Crystal & Space group & Functional & Fermi-level density of states [per eV per atom] \\
\hline
cubic Al$_{4}$Cu$_{9}$ & P$\bar{4}$3m, #215 & r2SCAN meta-GGA & 0.22 \\
triclinic Ag$_{3}$CsCl$_{6}$ & P1, #1 & r2SCAN+rVV10 & 0.090 \\
orthorhombic Ga$_{5}$Ru$_{6}$V & Immm, #71 & r2SCAN meta-GGA & 0.64 \\
orthorhombic ZnAg$_{3}$ & Pmmn, #59 & r2SCAN meta-GGA & 0.25 \\